Task: estimate the r²SCAN result for an O atom (neighbours Ga at 1.89 Å (which has 4 O), Zn at 1.99 Å (4 O), Ga at 2.10 Å (4 O), In at 2.25 Å (5 O); 2.25 Å from the defect) at an O vacancy (charge +1; the missing O was bonded to 1 In, 1 Ga and 2 Zn; nearest metals Ga at 1.8 Å, Zn at 2.0 Å, In at 2.3 Å, Zn at 2.6 Å and Ga at 3.5 Å) in underdense amorphous InGaZnO4 of density 5.53 g/cm³ (remark: not checked against measurements; a learned potential made the glass; this form is never the stable one in HSE06).
Answer: Fermi contact coupling A_iso of ¹⁷O -68.7 MHz, principal ¹⁷O HFCC (smallest in magnitude) -60.8 MHz, principal ¹⁷O HFCC (middle in magnitude) -61.0 MHz and principal ¹⁷O hyperfine coupling constant of largest magnitude -84.3 MHz

Task: estimate the optB88-vdW//r²SCAN+rVV10 result for a full inhibitor layer of phenylphosphonic acid (bound by PhPO3H2 + OH* → PC6H5O3* + H* + H2O) on a-HfO2 with an OH site density of 6.7 sites/nm² (grafting density 3.3 molecules/nm², 1.19 nm² simulation cell) (remark: r2SCAN+rVV10 missed its lab check on layers' densities and losses; one patch of a glass that a learned potential made; the first product reacted further).
Answer: reaction energy per molecule, averaged over the layer -1.73 eV and reaction energy of putting back the most weakly held molecule -1.16 eV

Task: estimate the r²SCAN+rVV10 result for Fe adatom on a free-standing 1H-WS2 monolayer with a V_S2 column vacancy (top and bottom S of the same column missing) (saddle-point geometry for through-sheet diffusion).
Answer: atom-to-midplane distance of the sheet 0.00 Å, Fe Bader charge -0.31 e, Hirshfeld magnetic moment of Fe 1.69 μ_B, spin moment of the whole cell (N↑ − N↓) 2 μ_B, shortest iron–tungsten distance 2.13 Å and E_def(sheet) 3.88 eV

Q: What does r²SCAN-D4//ωB97X-D3(BJ) give for gaseous SiH2FI (name: fluoroiodosilane) (remark: this method's mean absolute error is over its lab check's limit)?
A: The vertical IE is 9.97 eV.